DFT results

| compound | symmetry | system | functional | remark | CBM depth below vacuum [eV] |
|---|---|---|---|---|---|
| Cd₃Se₂Te(010) surface | Cc | film thickness 11.4 Å | vdW-DF-cx | - | 4.51 |
| ScOI | - | sheet | DFT (PBEsol) | - | 3.74 |
| InAl₄P₂As₃(010) surface | Cm | film thickness 6.0 Å | DFT (r2SCAN) | - | 4.87 |
| Bi₂S₂Se(010) surface | Immm | film thickness 11.1 Å | N12-SX | - | 3.80 |
| BaNiAuP(100) surface | P4/nmm | film thickness 3.9 Å | MVS | - | 4.28 |
| ReCr₂O₆(100) surface | P4₂/mnm | film thickness 9.0 Å | HISS | doubtful: the cells may be in different spin or electronic states, so their differences needn't come from the stated change | 6.30 |
| Ca₄AuSnN₂(110) surface | Amm2 | film thickness 5.7 Å | DFT (PBEsol) | - | 2.52 |
| NaYTl₂Cl₆(112̄0) surface | R3̄ | film thickness 3.8 Å | SOGGA | - | 3.27 |
| Cd₂HgSeTe₂(010) surface | Cm | film thickness 6.8 Å | DFT (LDA) | - | 4.19 |
| HfSn₂Se₆ | R3̄ | atomically thin sheet, 1 ML | HISS | doubtful: this k-mesh is coarse for a metal | 5.58 |
| Rb₂Au₂SeTe(010) surface | Amm2 | film thickness 10.5 Å | DFT (LDA) | doubtful: the cells may differ in a second way, such as a distortion that only some of them made, so their differences needn't come from the stated change | 2.85 |
| WTe2 | P-6m2 | sheet, 2 layers | rev-vdW-DF2 | - | 3.77 |
| CsSbF₄(100) surface | C2 | film thickness 7.5 Å | hybrid DFT (HSE06) | - | 1.85 |
| ReSeTe | - | atomically thin sheet | DFT (PBEsol) | - | 3.81 |
| CaZn₂P₂(101̄1) surface | P3̄m1 | film thickness 6.1 Å | DFT (r2SCAN) | - | 3.82 |
| KAuCl₄(001) surface | P2₁/c | film thickness 18.1 Å | DFT (r2SCAN) | - | 5.06 |
| LiBa2CuP2 | P-6m2 | (11-20) surface, 6.4 Å film | HISS | - | 2.03 |
| ordered In₀.₈Al₀.₂N(010) surface | Cm | film thickness 3.4 Å | r²SCAN+D3(BJ) | doubtful: the cells may differ in a second way, such as a distortion that only some of them made, so their differences needn't come from the stated change | 3.92 |
| ordered SrSe₀.₈Te₀.₂(100) surface | I4/m | film thickness 5.0 Å | DFT (r2SCAN) | - | 1.73 |
| AuGaS2 | Cc | (010) surface, 8.4 Å film | rev-vdW-DF2 | - | 4.19 |
| CdHg2Se2Te | Cmc21 | (100) surface, 6.6 Å film | r²SCAN+D3(BJ)-ATM | - | 4.01 |
| PbMn₂I₆ | C2/m | atomically thin sheet, 1 ML | HSE06+D3 | - | 3.04 |
| SrSn₂Te₃(112̄0) surface | P3̄m1 | film thickness 9.0 Å | DFT (PBEsol) | - | 3.20 |
| YScO₄(010) surface | Cm | film thickness 8.9 Å | HISS | - | 1.06 |
| Si₂Te₂I | P1̄ | atomically thin sheet, 2 ML | SCAN | - | 3.39 |
| CdAt₂ | R3̄m | atomically thin sheet, 4 ML | MGGAC | - | 3.82 |
| In₄GaP₄As(010) surface | Imm2 | film thickness 4.1 Å | HISS | - | 3.56 |
| PbSnO₃(112̄0) surface | R3̄ | film thickness 5.5 Å | HSE12s+SOC | - | 3.19 |
| InGaNAs(112̄0) surface | R3m | film thickness 3.7 Å | DFT (PBEsol) | - | 3.84 |
| HgBr₂ | P3̄m1 | atomically thin sheet, 3 ML | HSE06+D3 | - | 4.88 |
| ordered Hg₀.₄Zn₀.₆Te(100) surface | I4̄m2 | film thickness 4.4 Å | DFT (r2SCAN) | - | 3.36 |
| BiSeBr | P6₃mc | atomically thin sheet, 1 ML | MS2 | doubtful | 4.88 |